Compound, Space group, Case, Functional, Result
Ca6HfSe5S3, Fmm2, -, DFT-HSE06, calculated band gap 2.94 eV
Y2Cu2Te, "P-6m2, no. 187", "Co_Cu (site 2 of 2), 1 in 12", DFT-r2SCAN, lattice constant a 4.116 Å; lattice constant c 7.861 Å; mean distance from the doped site to its 3 nearest neighbours 2.367 Å; change in volume per atom -0.433 %